Calculated properties

Within DFT-r2SCAN, ordered ZrPtSn$_{0.5}$Ge$_{0.5}$ [Pm] is found to have a r2SCAN band gap before spin-orbit correction of 1.21 eV.